Simulation summary

formula  space group  system  functional  mean density of states in a window of roughly ±0.2 eV centred on E_F [states/eV per atom]  spin polarization near E_F [%]
Sr₂RuFeO₆  C2/m, No. 12  -1% [100] uniaxial strain  BEEF-vdW  0.535  56.23